Computed values

LiBaHTe [P3m1], (01-12) surface | r2SCAN+rVV10 | surface energy: 0.63 J/m2
SrAlSiH(0001) surface [P3m1, no. 156] | r2SCAN+rVV10 (remark: may be polar) | surface energy: 0.93 J/m2
Ti3As4Se2S4 [P-3m1], (0001) surface | r²SCAN | surface energy: 0.05 J/m2
CsPaO₃(001) surface [C2/m, no. 12] | r2SCAN+rVV10 | surface energy: 0.40 J/m2
dicopper oxide(111) surface [Pn3̄m, no. 224] | r2SCAN+rVV10 | surface energy: 1.01 J/m2
Ta₂In₂C(0001) surface [R3̄m, no. 166] | r²SCAN | surface energy: 0.84 J/m2
LaBN₂(111) surface [Cmc2₁, no. 36] | r2SCAN+rVV10 | surface energy: 1.28 J/m2
Ag₃Sb(102) surface [Pmmn, no. 59] | r²SCAN | surface energy: 0.56 J/m2